Simulation summary

RPBE//r2SCAN+rVV10 predicts that the etch step (*Ge)2(*GeH)Ge(OH) + H2O(g) + H2O(g) → (*Ge)2Ge(OH)2 + *GeH2 + H2O(g) (H2O breaking the Ge-Ge dimer bond, with a second H2O as the proton's relay) on slab of Ge(100)-(2×1) with one OH and one H bonded to every dimer, OH lining one side of the row and H the other (Ge with initial-state bonds to O at 1.80 Å and to Ge at 2.44, 2.45 and 2.51 Å, 2.51 Å bond cleaving, in a 1.28 nm² cell) (remark: not checked against measurements) has a simultaneous adsorption energy of both reactant molecules (below zero when bound) of -0.53 eV, an overall reaction energy (isolated reactants to isolated products) of 0.48 eV, an energy of the adsorbed products relative to the separated reactants of 0.40 eV and a desorption energy of the gas-phase product of 0.08 eV. HSE06-D3(BJ)//r2SCAN+rVV10 with a CCSD(T) cluster correction gives the etch step (*N)2(*NH)SiBr + HF(g) + H2O(g) → (*N)2(*NH)SiF + HBr(g) + H2O(g) (HF replacing Br, with H2O as the proton's relay) on β-Si<sub>3</sub>N<sub>4</sub>(0001) with NH<sub>2</sub> and NH coverages of 6.0 and 6.0 nm⁻² (cell area 1.50 nm²) (remark: not checked against measurements; a proton is already shared or passed in the adsorbed state) a simultaneous adsorption energy of both reactant molecules (below zero when bound) of -1.17 eV. HSE06-D3(BJ)//r2SCAN+rVV10 with a CCSD(T) cluster correction gives the etch step (*CH2)2(*O)SiF + HF(g) + NH3(g) → (*CH2)2SiF2 + *OH + NH3(g) (HF breaking the Si-O back bond, with NH3 as the proton's relay; CH2 in place of two of the site's O neighbours) on α-cristobalite SiO2(101) with 4.9 single silanols per nm² (1.63 nm² cell) (remark: not checked against measurements) a simultaneous adsorption energy of both reactant molecules (below zero when bound) of -1.32 eV, an overall reaction energy (isolated reactants to isolated products) of 0.07 eV and an energy of the adsorbed products relative to the separated reactants of -0.34 eV. r2SCAN+rVV10 predicts that the etch step (*Si)(*SiH)2SiH + H2O(g) + H2O(g) → (*SiH)2SiH(OH) + *SiH + H2O(g) (H2O breaking the Si-Si back bond, with a second H2O as the proton's relay) on (110) surface of silicon with every outermost atom terminated by a single hydrogen atom (cell area 1.25 nm²) (remark: not checked against measurements) has a simultaneous adsorption energy of both reactant molecules (below zero when bound) of -0.54 eV, an overall reaction energy (isolated reactants to isolated products) of -0.21 eV, a reaction energy from separated reactants to separated products at the most favorable site found of -0.28 eV, an energy of the adsorbed products relative to the separated reactants of -0.58 eV and a desorption energy of the gas-phase product of 0.38 eV.